Formula  Space group  Functional  Theoretical onset above band gap [eV]  Onset of direct absorption at 10 per μm [eV]  Direct absorption at 589 nm [per μm]  Efficiency of an ideal solar cell 0.5 μm thick by direct absorption [%]
EuCuTeF  P4/nmm  r2SCAN shifted to the HSE06 gap  0.22  2.78  0.00  12.5
ordered AgBr0.75Cl0.25  Pmmn  r2SCAN+rVV10 shifted to the HSE06 gap  0.29  4.36  0.00  7.6
Fe2OsCl8  P1  r2SCAN+U+rVV10 shifted to the HSE06 gap  0.02  1.37  0.13  27.5
CsAuSiSe3  C2/m  r2SCAN+rVV10 shifted to the HSE06 gap  0.86  3.76  0.00  3.8